Computed values

Q: What does HSE06 hybrid DFT give for Ti incorporated on the Si sublattice (Ti$_{Si}$) in beta-Si$_{3}$N$_{4}$ (charge -1, spin 1/2, about Cs symmetry, nucleus: Si with 4 N at 1.67 to 1.76 Å, 2.97 Å from the atom with the most spin) (remark: the isotropic part lacks core polarization)?
A: The smallest-magnitude principal value of the ²⁹Si hyperfine tensor is -25.9 MHz, the middle principal silicon-29 HFC value by magnitude is -26.6 MHz and the ²⁹Si principal hyperfine coupling constant of largest magnitude is -29.2 MHz.

Q: What does LC-ωPBE-D3(BJ)/SMD//B3LYP-D4 give for F⁻-assisted hydrolysis of the Si–O bond in SiF$_{3}$-OSiH$_{3}$ (SiO$_{2}$ cluster model) in aqueous solution (3 added explicit waters, c(etchant) = 1 mol/L, along the associative path) (remark: this method missed its lab check)?
A: The Gibbs free energy change from the separated reactants to the fourth intermediate (an adduct) at 25 °C is -15.0 kJ/mol, the free energy of intermediate 5 (adduct) at 25 °C with respect to the separated reactants is 21.4 kJ/mol, the Gibbs free energy of TS6 (Si-O bond cleavage) relative to the separated reactants at 25 °C is 27.3 kJ/mol and the Gibbs free energy of the product complex relative to the separated reactants at 25 °C is -9.0 kJ/mol.

Task: estimate the r²SCAN+rVV10 result for a freestanding Hf$_{0.5}$Zr$_{0.5}$O$_{2}$ membrane with (110) faces and 8 cation layers, derived from the polar oIII polymorph (Pca2_1) (polarization along c, alternating Hf/Zr cation planes, 37 Å² surface cell with 3 O added per face in a peroxo configuration) (remark: not checked against measurements).
Answer: average metal–oxygen bond distance for O bonded to 3 cations on the side with the higher vacuum level 2.08 Å, average Bader charge of O bonded to 3 cations at the surface with the higher vacuum level -1.29 e, mean bond length of peroxide O bound to 1 cation (at the face with the higher vacuum level) 2.00 Å, mean Bader charge of peroxide O bound to 1 cation (at the face with the higher vacuum level) -0.57 e, mean bond length of peroxide O bound to 2 cations (at the face with the higher vacuum level) 2.18 Å and mean Bader charge of peroxide O bound to 2 cations (at the face with the higher vacuum level) -0.60 e

Task: estimate the GGA-PBEsol result for H on O's site in a stack of monoclinic HfO2(001) between TiN(111) electrodes (2.0 Å from the electrode's outer plane at interface 1, at a site bonded to 2 Hf + 1 Ti, 6.3×10¹³ per cm²) (remark: one site in one model; the oxide holds a little charge at the Fermi level; only its sign was checked against measurements).
Answer: ΔΦ$_{e}$, positive for increasing effective work function -0.05 eV

Q: What does rev-vdW-DF2//r²SCAN+rVV10 give for the reaction O-H* + MoO2Br2 → O-MoO2Br* + HBr on hydroxylated ($\bar{1}$11) surface of monoclinic ZrO$_{2}$, with 4.5 bridging OH groups per nm² (1.33 nm² surface unit cell) (remark: r2SCAN+rVV10 missed its lab check on barriers; includes a rearrangement of the surface; the adsorbed molecule has a nearly broken bond)?
A: The E$_{a}$ from the adsorbed state is 0.49 eV.

Task: estimate the r²SCAN-D4//ωB97X-D3(BJ) result for the gas-phase dissociative electron attachment e⁻ + PMe2 → PMe⁻ + CH3 (remark: not checked against measurements).
Answer: thermochemical threshold E$_{th}$(0 K) 2.17 eV

Task: estimate the ωB97M-V//ωB97X-D3(BJ) result for the prereactive complex in the gas-phase abstraction reaction of IrH(CO)$_{4}$ with CH$_{3}$ forming Ir(CO)$_{4}$ and CH$_{4}$ (spin multiplicity 2) (remark: not checked against measurements; strong spin-orbit coupling is left out).
Answer: ΔH(298 K) relative to separated reactants -0.7 kJ/mol

Q: What does HSE06 + one-dimensional multiphonon theory give for Zn on Si's site in diamond cubic Si in Fd-3m (net spin 1 μB at charge -1 and 0 μB at charge -2) (remark: the carrier changes its orbital on the way; this level is far from its measurements; other routes probably dominate; such values missed their lab check badly, and real capture can be far faster)?
A: The σ$_{n}$ (direct multiphonon, 300 K, q = -1) is 2.1e-19 cm², the σ$_{n}$ (direct multiphonon, 150 K, q = -1) is 9.9e-21 cm², the σ$_{n}$ (direct multiphonon, 450 K, q = -1) is 1e-18 cm², the electron capture coefficient C$_{n}$ at 300 K by direct multiphonon capture, initial charge state -1 is 4.4e-12 cm³/s and the activation energy of the electron capture cross-section near 300 K, charge state -1 is 0.11 eV.

Q: What does HSE06 hybrid DFT give for polar orthorhombic (Pca21) HfO2 with La on 6.25% of the cation sites, compensating vacancies on 1.56% of the O sites and uncompensated vacancies on 3.12% of the O sites (stress-free, one quasi-random Hf30La2O61 cell) (remark: not checked against measurements)?
A: The tr(ε^S)/3 (static, relative) is 22.2, the direction-averaged optical permittivity is 4.75, the static dielectric constant for E ∥ a (long axis), clamped cell is 19.2, the ε$_{22}$(0), electronic plus ionic, at fixed strain is 23.5 and the low-frequency dielectric constant along [001], the polar axis, at constant strain is 24.0.

Task: estimate the r2SCAN meta-GGA result for an In atom (with a share of the trapped electrons; neighbours O at 2.21, 2.26, 2.39, 2.40 and 2.40 Å; nearest metal Ga at 3.07 Å; 1.78 Å from the defect) at an O vacancy (charge 0; the missing O was bonded to 3 In and 1 Zn; nearest metals Zn at 1.7 Å, In at 1.8 Å, In at 2.6 Å, In at 3.1 Å and In at 3.3 Å) in non-crystalline InGaZnO$_{4}$ formed by cooling at 3 kelvin per picosecond (remark: not checked against measurements; a learned potential made the glass; with the core hole its sign may differ).
Answer: initial-state In 1s core-level binding energy shift relative to the In average in the defect-free film 0.13 eV and In 1s binding energy shift without final-state effects, relative to the same atom in the absence of the defect 0.09 eV

Q: What does RPBE//rev-vdW-DF2 give for cyclo[CH(SiCl2)CHCHCHCH] adsorbed on Si-terminated NbSi2(10-12) (remark: the same calculation in rev-vdW-DF2 missed its lab check)?
A: The reaction energy of formation from gaseous HCl, SiH$_{4}$, CH$_{4}$ and H$_{2}$ is 5.32 eV.

Q: What does harmonic transition-state theory on RPBE//rev-vdW-DF2 give for splitting of chemisorbed SiClI$_{3}$ into adsorbed SiI$_{3}$ and a chlorine adatom on Si-terminated C54-type TiSi$_{2}$(111) (remark: only an estimate, as no saddle converged)?
A: The log10 of the reverse rate constant in s⁻¹ at 300 °C, per site at unit coverages is 2.1 and the log10 of the reactive uptake coefficient per gas-surface collision at T = 300 °C is -12.6.